DFT results

formula	symmetry	case	method	calculated band gap [eV]	measured
rhombohedral LiScTe2	R3m	(11-20) surface, 6.9 Å film	GGA-PBEsol	1.07	-
AuGa2	-	thin film exposing the (111) face, about 7 Å thick, with Al for the outermost Ga	GGA-PBE	0.00	-
monoclinic AlGa3Sb2Bi2	C2	-	GGA-PBE	0.00	-
hexagonal CaFI	P6_3/mmc	-	HSE06@PBE	4.80	-
monoclinic Mo4SSe7	Cm	-	rev-vdW-DF2	0.81	-
tetragonal CsPbBr3	I4/mcm	(100) surface, 4.1 Å film	PBE+D3	1.84	-
CuPt-ordered InGaP2	R3m	-	r²SCAN	1.08	band gap 1.8 eV (spontaneously ordered sample, approximate value)
tetragonal In2AlP2As	I-4m2	-	HSE	1.76	-
AgAlSeTe	C2	-	r²SCAN	1.54	-
orthorhombic Ti2CN	Pmmn	-	r²SCAN	0.00	-
trigonal In3NAs2	P3m1	-	DFT-LDA	0.00	-
zinc-blende ZnS	F-43m	(110) surface, 17.0 Å film	GGA-PBEsol	2.27	bulk ZnS (sphalerite, F-43m): band gap 3.6 eV (at Γ)
elpasolite K2NaAlH6	-	-	DFT-LDA	1.78	-
orthorhombic HfZr2TiO8	Cmmm	-	GGA-PBE	2.53	-
ZnIn2Te4	I-4	-	HSE06@PBE	1.44	band gap 1.4 eV (indirect, photoconductivity)
TiGeO4	Cmmm	-	HSE06+D3(BJ)	2.92	-
SnPtS2Se2	C2/m	sheet, 1 layer	HSE06@PBE	1.46	-
orthorhombic ZrTiC2	Pmmn	(010) surface, 4.6 Å film	GGA-PBEsol	0.00	-
trigonal Al2SeS	P-3m1	freestanding sheet, 3 layers	HSE06@PBE	2.23	-
orthorhombic BaCl2	Pnma	(010) surface, 4.7 Å film	HSE06@PBE	7.09	-
rhombohedral MgHgSi2O6	R3	-	HSE06@PBE	3.78	-
LaLuTa2O8	P2	-	HSE06@PBE	5.90	-
monoclinic Ga6PAs2Sb3	Pm	-	DFT-LDA	0.00	-
BaMgGe	-	thin film exposing the (100) face, about 12 Å thick, with In for the outermost Mg	HSE	0.00	-